Calculated properties

According to r2SCAN, LaIrPtGa5 (Imm2) (remark: metallic, and in good metals electrons carry most of the heat) has a bulk/shear modulus ratio of 2.44, a longitudinal sound velocity vL of 4.04 km s⁻¹, a shear-wave speed cs of 2.08 km s⁻¹, a Debye sound velocity vD of 2.33 km s⁻¹, a Debye temperature θD of 262 K and a κ_min of 0.65 W m-1 K-1.

According to r2SCAN+U, Cl6K3U (P2_1/c, #14) has a net magnetic moment μ of 0.30 μ_B/atom.